DFT results

r²SCAN predicts that Mg_Al at the Σ3 (112)[1$\bar{1}$0] STGB in CsCl-type IrAl (on the Al site under the strongest compression, 1 solute/0.88 nm²) (remark: not checked against measurements) has a segregation energy from a substitutional site in bulk IrAl (negative if bound) of 0.25 eV.